DFT results

According to rev-vdW-DF2, solid Co(C9H21Si2)2 (C9H21Si2 has SMILES C[Si](C)(C)C=C[CH-][Si](C)(C)C) (P21/c molecular crystal with 4 formula units in the primitive unit cell) has a Co-C bond length (avg.) of 2.032 Å, a closest approach of hydrogen atoms in different molecules of 2.16 Å, a shortest non-bonded C...H distance between molecules of 2.75 Å and a shortest non-bonded Si...H distance between molecules of 3.34 Å.